Computed values

| crystal | symmetry | system | functional | remark | result |
|---|---|---|---|---|---|
| CuAgAu₂ | P4/mmm | - | DFT-LDA | - | calculated density 15.64 g/cc; decomposition energy ΔE_d (compound minus competing phases) -3 meV atom⁻¹; density of states at the Fermi energy 0.27 per eV per atom |
| Ni7Pt3 | Pmm2 | interstitial Ni | DFT (r2SCAN) | with the framework broken | binding energy of an extra nickel atom to the host lattice -2.99 eV |
| Y₇Cu₂Te₂ | Imm2 | - | DFT (r2SCAN) | the magnetic order is undecided | highest magnetic moment on any atom 0.16 μ_B; magnetisation μ_0M 0.00 T; absolute value of the spin polarization at E_F 0.00 %; energy of the lowest non-ferromagnetic order relative to the ferromagnetic state -1 meV per magnetic atom |
| ScTi4N6 | Cmcm | dilute Pd solute | DFT (r2SCAN) | - | solution energy of Pd relative to its pure element 2.15 eV; Pd dissolution enthalpy under solute-saturated conditions 2.15 eV; volume change per Pd solute atom 2.2 Å³ |
| YZr₅ | P6̄2m | - | DFT (r2SCAN) | - | average volume per atom 24.7 Å³ per atom |
| chalcopyrite AIS | I4̄2d | - | r2SCAN with spin-orbit coupling | - | spin splitting at the top of the valence band with the r2SCAN meta-GGA 0.000 meV; r²SCAN linear spin-splitting constant α_VBM 0.08 eV Å; Rashba-like share of the spin pattern at the top of the valence band (r2SCAN meta-GGA) 0.00 %; single-axis spin fraction at the valence band edge in r²SCAN 50 %; overall single-axis fraction of the VBM spin texture (r2SCAN) 50 % |
| Sr₃Ga₂O₆ (101) surface | I4/mmm | - | the study of adsorption in HSE06 (starting from r2SCAN's structures) | - | HSE06-calculated fluorine adsorption energy ΔE_F 0.546 eV |
| T2-MgAl₂C₂ | P3̄m1 | - | the study of doping limits (r2SCAN+rVV10, against HSE06's band edges) | - | depth of the n-type pinning level below the bottom of the conduction band 0.20 eV; p-type doping limit above the VBM -0.13 eV |
| LiBaMg₁₁ | C2/m | - | r2SCAN+rVV10 | - | total magnetic moment per atom 0.00 μB/atom |
| Li₂CuCoO₄ | Imma | - | DFT (r2SCAN) | - | total magnetic moment per atom 0.00 μB/atom |
| 3R-molybdenum(IV) selenide | - | interstitial F | r2SCAN+rVV10, against HSE06's band edges | - | position of the defect's donor level below E_CBM 1.40 eV |
| hydrophilite (calcium dichloride) | - | - | DFT (r2SCAN) | - | bulk modulus 24 GPa |
| mullite-type Bi₂Al₄O₉ | - | Co replacing Bi | the study of a defect (r2SCAN, against HSE06's band edges) | - | defect formation enthalpy at mid-gap E_F under the growth conditions most favourable to the defect 1.65 eV |
| CoPt₃Si₈ (221) surface | Pm3̄m | no spin | DFT (r2SCAN) | - | specific surface energy 1.14 J/m² |
| L10 CoPt (101) surface | P4/mmm | slab: large | RPBE | - | *CO adsorption energy ΔE from RPBE -1.22 eV |
| ordered Hg₀.₅Cd₀.₅Te | P4̄m2 | - | HSEsol | - | total magnetic moment per atom 0.00 μB/atom |
| chalcopyrite zinc tin diarsenide | - | - | HSEsol | - | total magnetic moment per atom 0.00 μB/atom |
| KTiTaO₅ | Pnma | - | DFT (r2SCAN) | - | calculated energy band gap 3.83 eV |
| La2SnO | P4/nmm | - | r2SCAN+rVV10 | - | enthalpy of formation -2.12 eV per atom |
| Li3PS4 | Pmn21 | - | DFT (r2SCAN) | - | average volume per atom 19.7 Å³ per atom |
| SrZn₃Ga (110) surface | I4̄m2 | - | DFT (r2SCAN) | - | specific surface energy 0.93 J/m² |
| monazite-type lanthanum orthoarsenate | P2₁/c | - | DFT (r2SCAN) | - | calculated density 5.53 g/cc; decomposition energy ΔE_d (compound minus competing phases) -186 meV atom⁻¹; atomisation energy per atom 5.64 eV per atom |
| ScHf₅N₆ | C2/m | single silicon impurity atom | DFT (PBEsol) | - | solution energy of Si on the N site 2.48 eV; solution energy of Si on the N site at saturation 3.99 eV; Si_N defect relaxation volume ΔV_rel 13.4 Å³ |
| LaMoO₄ | C2/c | - | hybrid DFT (HSE06) | - | average volume per atom 13.7 Å³ per atom |